First-principles data

crystal & system & method & remark & result \\
\hline
(2×1) phase of H-capped Si(001) & reaction GeH3SiH3(g) + H* → GeH3* + SiH4(g) (exchange with a surface group; the molecule's Ge atom gives one of its own H atoms to the leaving group, and takes the surface's) at a surface Ge atom next to Ge, 2.36 nm² cell & transition-state theory on r2SCAN+rVV10 & not checked against measurements & log10(r/s⁻¹) per free site from the gas at 1 Torr and 400 °C -6.7; log10(r/s⁻¹) per free site from the gas at 1 Torr and 600 °C -4.5; log10(r/s⁻¹) per free site from the gas at 1 Torr and 800 °C -3.0; log10(r/s⁻¹) per free site from the gas at 1 Torr and 1000 °C -2.0; log10 of the first-order rate constant in s⁻¹ for barrier crossing from the adsorbed state at 400 °C 2.2; log10 of the first-order rate constant in s⁻¹ for barrier crossing from the adsorbed state at 600 °C 4.8 \\
perovskite SrTiO3 with 1 Ba for Sr in 8 formula units & stress-free, space group R3, pseudocubic axes a ≤ b ≤ c, single domain at 0 K and fixed strain & GGA-PBEsol & the same calculation in r2SCAN+rVV10 missed its lab check; a very soft mode makes the permittivity uncertain along one axis; functionals disagree over twofold along one direction; functionals disagree on how polar it is; the cell is polar, so this may be a frozen ferroelectric's response; its symmetry isn't settled; omits the quantum motion that keeps real SrTiO3 non-polar & static relative permittivity ε$_r$ (lowest principal value) 125; second-largest eigenvalue of the total (electronic + ionic) dielectric tensor 285; static dielectric constant ε$_s$ (largest principal component) 285 \\